Simulation summary

## Ta4WCr (P4/mmm)
DFT-LDA results
density of states within about 0.2 eV of the Fermi energy: 1.012 states/eV per atom

## AgCo2Al3 (P4/mmm)
r²SCAN results
mass density: 6.589 g/cc
average nearest-neighbor distance: 2.499 Å
unit-cell edge length a: 2.811 Å
c: 9.782 Å
mean Ag-site bond distance (CN = 8): 2.829 Å

## NiPdAg2O4 (P2/m), -1% biaxial strain in the (001) plane
r²SCAN results
remark: without LO-TO splitting
highest optical phonon frequency at Γ: 645 1/cm

## tetragonal CoZrGe (P4/nmm, No. 129)
r²SCAN results
remark: without LO-TO splitting
highest optical phonon frequency at Γ: 293 1/cm

## orthorhombic Sc2Se2Te (Immm, No. 71)
GGA-PBEsol results
lowest zone-center optical phonon frequency (negative if imaginary): 48.18 1/cm

## tetragonal CdAgNaGeSe4 (I-4, No. 82)
PET-MAD-S 1.6 (machine-learned potential) results
remark: without LO-TO splitting
highest optical phonon frequency at Γ: 264 1/cm

## cubic MgCaK2F6 (Fm-3m, No. 225)
PET-MAD-S 1.6 (machine-learned potential) results
longitudinal sound velocity v_l (polycrystalline): 6.042 km s⁻¹
speed of sound (shear waves, polycrystal): 3.308 km s⁻¹
Debye temperature Θ_D from the average sound velocity: 448.7 K

## monoclinic CdZnBa (C2/m, No. 12)
r²SCAN+SOC results
ΔE_f: -0.3 eV/atom